{"compound": "amorphous InGaZnO₄ with a surface OH density of 6.9 nm⁻²", "system": "band of the bend of OH bonded to Ga and W (mixed with the W-F stretch of F bonded to W; the lower in wavenumber of 2 such; one mode per cell) at the reacting site before the step O-H* + O-WF5* → (O)2WF4* + HF (earlier: WF6 binds at O-H and loses F as HF), lateral cell size 1.2 nm²", "method": "rev-vdW-DF2", "remark": "not checked against measurements; one small patch, and a learned potential made the glass", "IR intensity per cell from the dynamic dipole normal to the surface [km/mol]": 57}
{"compound": "hydroxylated (101) face of α-cristobalite SiO₂ with 4.9 OH nm⁻² present as single silanols", "system": "band of the bend of CH bonded to two C and Ru (mixed with the skeletal bend at CH bonded to two C and Ru; the 6th highest in wavenumber of 6 such; 5 modes per cell) at the reacting site before the step O-Ru(C5H5)(CO)2* + H2O → O-Ru(OH)(CO)2* + CpH (earlier: RuCpEt(CO)2 binds at O-H and loses Et as C2H6), lateral cell size 1.6 nm²", "method": "GGA-PBEsol", "remark": "not checked against measurements", "IR intensity per cell from the dynamic dipole normal to the surface [km/mol]": 16}
{"compound": "bare (-111) surface of monoclinic HfO₂", "system": "band of the antisymmetric Mo-F stretch of F bonded to Mo (one mode per cell) at the reacting site after the step MoF6 → MoF5* + F*, lateral cell size 1.3 nm²", "method": "GGA-PBEsol", "remark": "not checked against measurements; other bonds also changed, which the equation doesn't show; the product may have lower forms; rough, from few k-points", "sum of the two in-plane components of the infrared intensity per cell [km/mol]": 280}
{"compound": "adsorbate-free Ru(0001)", "system": "band of the symmetric C-H stretch of CH3 bonded to N (one mode per cell) at the reacting site after the step NMe2* → NMe* + CH3* (earlier: NMe2 is adsorbed alone), lateral cell size 1.0 nm²", "method": "r²SCAN+rVV10", "remark": "not checked against measurements; the product may have lower forms", "IR intensity per cell from the dynamic dipole normal to the surface [km/mol]": 13}
{"compound": "(0001) surface of β-Si₃N₄ bearing 6.0 OH and 6.0 NH per square nanometer", "system": "band of the bend of OH bonded to Si (4 modes per cell) at the reacting site before the step O-H* + Hf(NMe2)4 → O-Hf(NMe2)3* + HNMe2, lateral cell size 1.5 nm²", "method": "r²SCAN+rVV10", "remark": "not checked against measurements", "IR intensity per cell from the dynamic dipole normal to the surface [km/mol]": 97}
{"compound": "α-Al₂O₃(0001) (hydroxylated, bridging OH: 15.3 nm⁻²)", "system": "band of the antisymmetric Al-O stretch of O bonded to two Al and Hf (mixed with the skeletal bend at Al bonded to six O; antisymmetric Al-O stretch of OH bonded to two Al; one mode per cell) at the reacting site after the step O-H* + Hf(OMe)4 → O-Hf(OMe)3* + MeOH, lateral cell size 1.4 nm²", "method": "GGA-PBEsol", "remark": "not checked against measurements; the product may have lower forms; less sure, as it couples to atoms that were held; rough, from few k-points", "sum of the two in-plane components of the infrared intensity per cell [km/mol]": 140}
{"compound": "Si(111) slab bearing a single chemisorbed OH on every top-layer atom", "system": "band of the O-H stretch of weakly hydrogen-bonded OH bonded to Si (mixed with the O-H stretch of OH bonded to Si; one mode per cell) at the reacting site after the step O-H* + SiMe3(NMe2) → O-SiMe3* + HNMe2, lateral cell size 1.2 nm²", "method": "rev-vdW-DF2", "remark": "not checked against measurements; an idealized termination; the product may have lower forms", "IR intensity per cell from the dynamic dipole normal to the surface [km/mol]": 36}
{"compound": "hydroxylated MgO(111), with 13.1 bridging OH per nm²", "system": "band of the symmetric C-H stretch of CH3 bonded to N (one mode per cell) at the reacting site after the step O-H* + Hf(NMe2)4 → O-Hf(NMe2)3* + HNMe2, lateral cell size 0.9 nm²", "method": "GGA-PBEsol", "remark": "not checked against measurements; the product may have lower forms; rough, from few k-points", "sum of the two in-plane components of the infrared intensity per cell [km/mol]": 26}
{"compound": "adsorbate-free Co(0001)", "system": "band of the Co-S stretch of S bonded to C and three Co (mixed with the motion of the slab's own bonds; the lower in wavenumber of 2 such; one mode per cell) at the reacting site after the step EtSH → SEt* + H* (EtSH dissociates at a bond to H), lateral cell size 0.8 nm²", "method": "GGA-PBEsol", "remark": "not checked against measurements; the product may have lower forms", "IR intensity per cell from the dynamic dipole normal to the surface [km/mol]": 0.0}
{"compound": "bare (110) surface of InAs", "system": "band of the antisymmetric deformation of CH3 bonded to Si (mixed with the antisymmetric deformation of CH3 bonded to N; 7 modes per cell) at the reacting site after the step SiMe3(NMe2) → SiMe3* + NMe2*, lateral cell size 1.6 nm²", "method": "GGA-PBEsol", "remark": "not checked against measurements; the product may have lower forms", "IR intensity per cell from the dynamic dipole normal to the surface [km/mol]": 6.4}
{"compound": "adsorbate-free Ir(111)", "system": "band of the up-and-down vibration of H bonded to three Ir (one mode per cell) at the reacting site before the step NMe2* + H* → HNMe2 (earlier: HNMe2 dissociates at a bond to H), lateral cell size 1.0 nm²", "method": "GGA-PBEsol", "remark": "not checked against measurements", "IR intensity per cell from the dynamic dipole normal to the surface [km/mol]": 0.1}